Calculated properties

Task: estimate the r²SCAN+rVV10 result for trigonal SnVSSe3 (P3m1, no. 156) (remark: doubtful: it includes the strain energy of another functional's geometry).
Answer: ΔHf -0.62 eV atom⁻¹